Computed values

Calculations on the strontium calcium sulfide Sr₃CaS₄ [P4/mmm, tetragonal] with r2SCAN meta-GGA (remark: doubtful) yield a conduction-band effective mass of 0.42 m₀.

Calculations on the chromium nickel antimonide CrNi₆Sb [P4/mmm, tetragonal] with PBEsol+SOC yield a magnetization M of 0.31 Bohr magnetons per atom.

Calculations on the neodymium nickel silicide NdNi₄Si [Cmmm, orthorhombic] with MS-PBEl yield a near-Fermi-level density of states (DOS, window half-width ≈ 0.2 eV) of 0.618 states/eV per atom, a near-E_F spin polarization of 8.09 % and a largest local spin magnetic moment μ_spin of 2.719 μ_B.

With r²SCAN+rVV10, we obtain for C₂P₂Te₃ [Pnma, orthorhombic] a mass per unit volume of 3.892 g/cm3, a mean distance to the closest neighbouring atom of 1.869 Å, a cell parameter a of 10.82 Å, a b-axis lattice constant of 15.04 Å, a c of 4.916 Å and a mean first-shell distance at the P site of 1.591 Å.